formula, space group, case, functional, remark, result
H interstitial near the Al2O3/GaN(0001) interface, -, "Al2O3/GaN(000-1) (N face) interface 2, 5.1 Å into the GaN, 1 N bonded at q = +1, 3 Ga bonded at q = -1", HSE06, one site in one model; this method missed its lab check; includes rebonding, "mass-weighted atomic displacement on charge capture or emission, ΔQ (+1/-1) 8.5 amu^½ Å"
amorphous ternary oxide containing indium and gallium in a mole ratio of 1 to 1, -, "O atom (bonded to 4 In at 2.09 to 2.31 Å), defect-free, melt-quenched sample 3", HSE06 on r2SCAN geometries, "such values missed their lab check; a learned potential made the glass; the sign means little, as η is near 1", ¹⁷O QCC (C_Q) 3.15 MHz
NH3-promoted aqueous-phase hydrolysis of the Sn-O linkage in the Sn(OH)3-OSn(OH)3 cluster representing SnO2, -, "hydrolytic pathway, 1 M etchant, 3 added explicit waters", ωB97M-V/C-PCM//B3LYP-D4, "this method missed its lab check; the metal has fewer neighbors than in many solids, so may react far more easily than its film; the metal may hold too few waters; ωB97M-V's barriers on metals are below measured ones; forms with a further bridge, which can be much lower, were left out", "Gibbs energy of activation at 25 °C taken as the largest increase from the reactants or any preceding minimum 38.2 kJ mol⁻¹; log₁₀(k_TST/s⁻¹) per bond (25 °C, [etchant] = 1 M) 6.1"
an isolated pair of neutral Al and Re atoms, -, lowest electronic state found, scalar-relativistic r2SCAN, -, energy spacing of the two most stable electronic configurations identified at an interatomic distance of 1.3 Å 0.40 eV; energy spacing of the two most stable electronic configurations identified at an interatomic distance of 1.4 Å 0.51 eV; energy spacing of the two most stable electronic configurations identified at an interatomic distance of 1.5 Å 0.95 eV; energy spacing of the two most stable electronic configurations identified at an interatomic distance of 2 Å 0.91 eV; energy spacing of the two most stable electronic configurations identified at an interatomic distance of 2.2 Å 0.36 eV
the reaction CN* → C* + N* on Rh(211), -, -, RPBE//rev-vdW-DF2, -, activation energy (E_a) relative to the adsorbed reactant state 1.57 eV
"transition state 1 of the reaction in which water, aided by H3PO4, splits the Si–O bond of the SiO2 cluster model Si(OSiH3)(OH)F-OSiH3 in aqueous solution", -, "3 further explicit waters, etchant at 1 mol/L, associative path; at this point: Si-O forms", B3LYP-D4/C-PCM, -, Si–O distance to the leaving group 1.639 Å; magnitude of the imaginary wavenumber 135 cm^-1; d(Si–O) of the forming bond 2.324 Å; bond angle between the attacking and departing groups 80 deg
NiNbAs2, Pnma, "r²SCAN geometry, b < a < c setting", r2SCAN + SOC + Boltzmann transport with a constant mean free path, not checked against measurements, "orbital magnetoresistance with the field perpendicular to the current (three-axis average, field × mean free path = 100 T nm) 3.2 %; orbital magnetoresistance with the field perpendicular to the current (three-axis average, field × mean free path = 1000 T nm) 77 %; longitudinal orbital magnetoresistance Δρ/ρ at Bℓ = 100 T nm, averaged over three axes 0.87 %; longitudinal orbital magnetoresistance Δρ/ρ at Bℓ = 1000 T nm, averaged over three axes 17 %"
GaAl3P4, P-43m, "Bi on P's site, an ordered alloy", DD-RSH-CAM, "spin-orbit coupling matters here, and is left out", transition level ε(+/0) measured from the VBM 0.30 eV; donor ionization energy (+/0) 2.15 eV